r2SCAN run on tetragonal Ca2ScPt4Si3 in P-4m2, tetragonal finished: bulk modulus K = 126 GPa
r2SCAN run on hexagonal Ba3SrNb2O9 in P63/m, hexagonal finished: bulk modulus K = 90 GPa
r2SCAN+rVV10 run on orthorhombic Ca3Al2Sb4 in Pnnm, orthorhombic finished: bulk modulus K = 44 GPa
r2SCAN run on Y4GeAsSe2 in P2/m finished: bulk modulus K = 77 GPa
r2SCAN run on rhombohedral La4Y3ScS8 in R-3m, rhombohedral finished: bulk modulus K = 91 GPa
r2SCAN+rVV10 run on triclinic NiIn2Te4 in P1, triclinic finished: bulk modulus K = 31 GPa
r2SCAN run on rhombohedral Zr2Fe3Al in R-3m, rhombohedral finished: bulk modulus K = 130 GPa
r2SCAN+rVV10 run on Rb4Fe2S5 in P-1 finished: bulk modulus K = 21 GPa
r2SCAN run on tetragonal YMgRh2 in P4/mmm, tetragonal finished: bulk modulus K = 119 GPa
r2SCAN run on Y3GaSi3 in Imm2 finished: bulk modulus K = 92 GPa
r2SCAN run on Ru5Si3 in Pbam finished: bulk modulus K = 268 GPa
r2SCAN run on tetragonal LaMgGeSi in I41/amd, tetragonal finished: bulk modulus K = 72 GPa